Computed values

PBEsol ΔSCF on r²SCAN+rVV10 geometries run on pristine molybdenum (110) substrate, surface Mo atom (bonded to 10 Mo, and to 3 C of the adsorbate; 0.1 Å above the adsorbate-free surface's top heavy atom) beside reacted thiophene (rearranged), at a coverage of 0.89/nm² (remark: its lab check passed, but had no case like this; other products may be lower) finished: Mo 3d5/2 BE (vs. EF, one-point calibration to experiment) = 227.78 eV, ΔEB(Mo 3d5/2) relative to the substrate line = -0.11 eV